interstitial-type C defect near the boundary of non-crystalline Al2O3 on non-crystalline InGaZn4O7, amorphous Al2O3 side of interface 2, depth 2.0 Å, bound to 1 Al and 2 O in the +2 charge state, 2 Al and 1 O in the 0 state / HSE06 hybrid DFT (remark: one site in one model; one charge is only metastable; includes a wider rearrangement of the stack; not converged with the cell's size; this method missed its lab check) / transition level above valence band of amorphous InGaZn4O7 (+2/+1) 4.19 eV / transition level below conduction band of amorphous InGaZn4O7 (+2/+1) -1.71 eV / transition level above valence band of amorphous Al2O3 (+2/+1) 4.18 eV / transition level below conduction band of amorphous Al2O3 (+2/+1) 1.26 eV / transition level above valence band of amorphous InGaZn4O7 (+2/0) 3.40 eV / transition level below conduction band of amorphous InGaZn4O7 (+2/0) -0.93 eV
GeSe in the amorphous state, reaction Ge-Ge + CH3OH → Ge-OCH3 + H-Ge of one molecule with one Ge-Ge bond, product, at a typical 2.72 Å Ge–Ge bond, attacked Ge bonded to 2 Se and 1 Ge, leaving Ge to 2 Se and 2 Ge at 114°, 115° and 127° to the bond / r2SCAN+rVV10 (remark: a learned potential made the glass) / Bader charge of the attacked Ge 0.98 e / Bader charge of the leaving Ge 0.80 e / Bader charge of the molecule's O -1.19 e / Bader charge of the transferred H -0.32 e
gaseous CuFCl, name: chlorofluorocopper / binary-encounter-Bethe (BEB) theory on G0W0 levels//ωB97X-D3(BJ) (remark: not checked against measurements) / total electron-impact ionization cross section at 12 eV 0.0155 Å² / total electron-impact ionization cross section at 15 eV 0.624 Å² / total electron-impact ionization cross section at 20 eV 2.10 Å² / total electron-impact ionization cross section at 30 eV 4.32 Å² / total electron-impact ionization cross section at 50 eV 6.46 Å² / total electron-impact ionization cross section at 70 eV 7.19 Å²
ordered ZnSe0.25S0.75 in P-43m, #215, interstitial tungsten (W_i), ordered phase of the alloy / DD-RSH-CAM (remark: a lower state may be missing; spin-orbit coupling matters here, and is left out; less sure for a partly filled d or f shell; this method missed its lab check) / transition level above valence band (+3/+2) 1.44 eV / transition level below conduction band (+3/+2) 2.27 eV / transition level above valence band (+2/+1) 2.25 eV / transition level below conduction band (+2/+1) 1.46 eV / transition level above valence band (+1/-1) 3.28 eV / transition level below conduction band (+1/-1) 0.43 eV
the reaction Ti(N(CH3)2)2Cl2* → Ti(N(CH3)2)2Cl* + Cl* on Si-terminated C54-TiSi2(111) precovered with 8.8 Si per nm², 1.36 nm² cell / harmonic transition-state theory on rev-vdW-DF2 (remark: this method missed its lab check on clean surfaces' barriers; DFT didn't follow the whole path; may be too fast, as any rise to the separated fragments isn't counted) / log10 of the forward rate constant in s⁻¹ (200 °C) 8.2 / log10 of the forward rate constant in s⁻¹ (300 °C) 9.2 / log10 of the forward rate constant in s⁻¹ (400 °C) 9.9 / log10 of the reaction probability per collision from the gas (300 °C) -3.1
pre-reactive complex for gas-phase ligand exchange between HfH3I and AlH3 to form HfH4 and AlH2I, total electron spin 0 / PBE0-D3(BJ)//ωB97X-D3(BJ) (remark: not checked against measurements) / enthalpy at 298 K relative to the separated reactants -189.5 kJ/mol
cubic yttria, calcium incorporated on the yttrium sublattice paired with hafnium incorporated on the yttrium sublattice (Ca_Y–Hf_Y), q = 0, sites: Y (6 O at 2.25–2.33 Å) and Y (6 O at 2.28 Å) / r2SCAN meta-GGA (remark: such values missed their lab check) / initial-state O 1s binding-energy shift from the perfect crystal (one atom 1.4 Å from the defect's centre, the lower in value of 2 sorts there) 0.04 eV / initial-state O 1s binding-energy shift from the perfect crystal (one atom 1.4 Å from the defect's centre, the higher in value of 2 sorts there) 0.17 eV / initial-state O 1s binding-energy shift from the perfect crystal (one atom 2.8 Å from the defect's centre) -0.29 eV / initial-state O 1s binding-energy shift from the perfect crystal (one atom 2.9 Å from the defect's centre, the lower in value of 2 sorts there) 0.23 eV / initial-state O 1s binding-energy shift from the perfect crystal (one atom 2.9 Å from the defect's centre, the higher in value of 2 sorts there) 0.32 eV / initial-state O 1s binding-energy shift from the perfect crystal (one atom 3.1 Å from the defect's centre) -0.30 eV
single Cl-for-O substitution in an amorphous oxide with cation composition In:Ga:Zn = 5:1:3, O site with d(O–Zn) = 1.99 Å and d(O–In) = 2.05, 2.09 Å in the defect-free cell / DD-PBE0 (remark: a learned potential made the glass; not checked against measurements; one site in one model; includes a lasting rearrangement of the glass) / reaction energy of filling the O vacancy (negative if favourable) (from ½Cl2, charge 0 when empty and +1 when filled, Fermi level at the conduction band minimum) -1.80 eV / reaction energy of filling the O vacancy (negative if favourable) (from ½Cl2, charge +2 when empty and +1 when filled, Fermi level at the conduction band minimum) -2.49 eV
ZrO2:Ce (6.25 cat%) in the monoclinic P21/c phase, coherent with the (001) plane of the polar phase at +2% biaxial strain, in its own most stable orientation, one SQS supercell (Zr30Ce2O64) / HSE06 on r2SCAN+rVV10 geometries (remark: not checked against measurements) / energy relative to the polar Pca21 film -88.7 meV per formula unit
polar orthorhombic (Pca21) ZrO2 with Y on 6.25% of the cation sites and Mo on 3.12% of the cation sites, mechanically free, single Zr29Y2MoO64 SQS, monodomain, long axis as 1, polarization as 3, sign of P taken from the fluorite reference / DFT (PBEsol) (remark: not checked against measurements) / elastic constant C44 78 GPa / elastic constant C55 78 GPa / elastic constant C66 113 GPa
dissociation of adsorbed Cp2MoH2 into adsorbed CpMoH2 and Cp on the Mo(110) surface bearing 11.4 O per square nanometre, cell cross-section 1.75 nm^2 / optB88-vdW//rev-vdW-DF2 (remark: the same calculation in rev-vdW-DF2 missed its lab check on clean surfaces' barriers; an adsorbate's ring lies on the surface, and has nearly left its metal; the layer has a lower arrangement that the search missed; the barrier may be far too high, as the path may not begin at the reactant's lowest pose; the saddle has no imaginary mode on a rigid slab; the layer rearranges into a higher form than its reference, and a lower one may exist) / activation barrier from the adsorbed reactant 0.80 eV
amorphous Ga-Zn oxide (Ga:Zn = 1:2), Zn atom (bonded to 3 O at 1.88 to 1.95 Å), defect-free, quenched sample 4 / HSE06 on r2SCAN geometries (remark: such values missed their lab check; a learned potential made the glass) / quadrupole coupling C_Q of ⁶⁷Zn 52.7 MHz
gas-phase dissociative electron attachment e⁻ + La(NMe2)2(OH) → La(NMe2)(OH)⁻ + NMe2 / B2GP-PLYP-D3(BJ)//ωB97X-D3(BJ) (remark: not checked against measurements) / thermochemical threshold energy at 0 K 2.78 eV
rutile germania in P42/mnm, #136, gallium incorporated on the germanium sublattice paired with silicon incorporated on the germanium sublattice (Ga_Ge–Si_Ge), charge 0, spin 1/2, about Cs symmetry, nucleus: Ge with 6 O at 1.87 to 1.92 Å, 4.27 Å from the atom with the most spin, mean of 2 alike / r2SCAN on HSE06 geometries / quadrupole coupling eQVzz/h of ⁷³Ge 16.2 MHz / net spin on the atom (in its Voronoi cell) -0.001 electrons
interstitial H in amorphous Sn-Zn oxide (Sn:Zn = 1:2), 154-atom sample no. 4 / DD-PBE0 (remark: a learned potential made the glass; the activation energy is too high, to judge by measurements on In-Ga-Zn oxides) / long-range migration barrier from the deepest site (charge +1) 1.05 eV
hydrolytic cleavage of the Si–O bond in aqueous Si(OH)3-OH, no further explicit solvent waters, etchant at 1 M, associative pathway / ωB97M-V/C-PCM//B3LYP-D4 (remark: this method missed its lab check; the change with temperature is unreliable) / log10 of the Eyring rate per bond in s⁻¹ (80 °C, in pure water) -8.5 / log10 of the Eyring rate per bond in s⁻¹ (160 °C, in pure water) -5.5